Computed values

r2SCAN on HSE06 geometries gives the (Ga$_{As}$–Zn$_{Ga}$) defect complex in cubic AsGa (charge 0, spin 1/2, about Cs symmetry, nucleus: As with 4 Ga at 2.46 to 2.48 Å, 3.77 Å from the atom with the most spin, mean of 2 alike) (remark: probably depends on the cell's size) an eQV_zz/h at the ⁷⁵As nucleus of 21.2 MHz and a spin-up minus spin-down electron count in the atom's Voronoi cell of 0.029 electrons.